{"formula": "Mg2Pt", "sg": "I4/mcm", "case": "(101) surface, 18.9 Å film", "xc": "rMS-RPBEl", "remark": "doubtful", "density of states within about 0.2 eV of the Fermi level [states/eV per atom]": 0.326}
{"formula": "Ti4O5", "sg": "I4/m", "case": "(001) slab, 6.2 Å film", "xc": "PET-OMat-S (machine-learned potential)", "surface energy [J/m²]": 0.84}
{"formula": "Ti4SbN2S", "sg": "P-6m2", "case": "(11-20) surface, 4.8 Å film", "xc": "PET-MAD-S 1.6 (machine-learned potential)", "surface energy [J/m²]": 1.67}
{"formula": "Mg3MnN3", "sg": "Cmcm", "case": "Vac_Mn[0], 28-atom cell, from the pure elements", "xc": "DFT-PBEsol", "remark": "doubtful: it includes the strain energy of another functional's geometry", "formation energy [eV]": 4.61}
{"formula": "Sr2PbGe2", "sg": "Cmmm", "case": "(100) slab, 4.0 Å film", "xc": "DFT-r2SCAN", "mean distance to the nearest neighbour [Å]": 2.935, "distance between the film's outermost nuclei [Å]": 2.751, "shortest distance between two atoms [Å]": 2.454}
{"formula": "IrCu", "sg": "Fddd", "xc": "DFT-PBEsol", "elastic Debye temperature [K]": 341.4}
{"formula": "Sn4Sb3Te", "sg": "Cmmm", "case": "neutral Sb interstitial, 32-atom cell", "xc": "DFT (LDA)", "density of states within about 0.4 eV of the Fermi level [states/eV per atom]": 0.424}
{"formula": "Zr3Zn2O", "sg": "P4132", "case": "(001) surface, 3.6 Å film", "xc": "DFT-HSE06", "remark": "doubtful: it includes the strain energy of another functional's geometry", "surface energy [J/m²]": 1.87}
{"formula": "TiPtSi2", "sg": "Pmn21", "case": "(010) surface, 5.6 Å film", "xc": "DFT-HSE06", "remark": "doubtful: it includes the strain energy of another functional's geometry", "surface energy [J/m²]": 1.53}
{"formula": "Nb2Sn3S7Se3", "sg": "Cm", "xc": "rev-vdW-DF2", "density of states within about 0.4 eV of the Fermi level [states/eV per atom]": 0.240}
{"formula": "Na4RuH6", "sg": "R-3c", "case": "Rh_Ru, 1 in 4", "xc": "DFT (LDA)", "remark": "doubtful: it includes the strain energy of another functional's geometry", "substitution energy [eV]": 0.33}
{"formula": "InAl5PAs5", "sg": "P3m1", "case": "Vac_In[0], 48-atom cell, from the pure elements", "xc": "PET-OMat-S (machine-learned potential)", "formation energy [eV]": 2.47}
{"formula": "Zr2NiS4", "sg": "Cm", "case": "(010) slab, 3.6 Å film", "xc": "DFT-HSE06", "calculated smallest direct gap [eV]": 1.638}
{"formula": "ordered Mg0.5Cd0.5S", "sg": "Pna21", "case": "(100) slab, 3.5 Å film", "xc": "DFT-r2SCAN", "ionization energy [eV]": 6.34}
{"formula": "PdCu2Al3", "sg": "P4/mmm", "xc": "SevenNet-l3i5 (machine-learned potential)", "volume [Å³ per atom]": 13.7}
{"formula": "Fe9Se4S4", "sg": "I4/mmm", "xc": "DFT-PBEsol", "remark": "doubtful", "density [g/cm³]": 6.410, "mean distance to the nearest neighbour [Å]": 2.188, "lattice constant a [Å]": 7.175, "lattice constant c [Å]": 9.528, "mean distance from Se to its 4 nearest neighbours [Å]": 2.319, "mean distance from S to its 4 nearest neighbours [Å]": 2.161}
{"formula": "Ba2CdSe2F2", "sg": "P-4m2", "case": "neutral Ba vacancy, 28-atom cell", "xc": "DD-r2SCANH", "calculated gap between filled and empty levels [eV]": 0.000}
{"formula": "BaH2SiP4O14", "sg": "P-1", "case": "Ge_P (site 2 of 2), 1 in 8", "xc": "MVS", "net spin moment of the cell [μB]": 1.003, "largest spin moment on one atom [μB]": 0.705}
{"formula": "MgMnGe", "sg": "P4/nmm", "case": "(100) slab, 9.6 Å film", "xc": "DFT (LDA)", "density of states within about 0.2 eV of the Fermi level [states/eV per atom]": 0.721, "spin polarisation near the Fermi level [%]": -7.88, "largest spin moment on one atom [μB]": 2.471}
{"formula": "Zr2PdSe6", "sg": "C2/m", "case": "(100) slab, 9.9 Å film", "xc": "DFT-HSE06", "calculated band gap [eV]": 0.16}
{"formula": "PdAg2", "sg": "Pnma", "xc": "r2SCAN+SOC", "density of states within about 0.4 eV of the Fermi level [states/eV per atom]": 0.319}
{"formula": "CuWS4", "sg": "C2/c", "xc": "rev-vdW-DF2", "volume [Å³ per atom]": 20.2}
{"formula": "VPt6Pd", "sg": "P4/mmm", "case": "O_i[0], 32-atom cell", "xc": "DFT-r2SCAN", "density of states within about 0.4 eV of the Fermi level [states/eV per atom]": 0.990}
{"formula": "HfTiZr2S8", "sg": "C2", "xc": "r2SCAN+D3(BJ)", "onset of strong absorption (10 per μm) [eV]": 1.674, "reflectance at 589 nm [%]": 38.46, "refractive index at 589 nm": 3.893, "extinction coefficient at 589 nm": 1.167, "refractive index at 193 nm": 2.136, "extinction coefficient at 193 nm": 1.827}